DFT results

Compound	Space group	Method	ρ [g/cc]	Nearest-neighbor distance averaged over all atoms [Å]	Lattice constant a [Å]	Lattice parameter c [Å]	Mean distance d$_{avg}$ of the 6 nearest atoms from the Ta site [Å]
TaWSe$_{2}$Te$_{2}$	P$\bar{6}$m2	r2SCAN+rVV10	9.044	2.665	3.475	13.66	2.760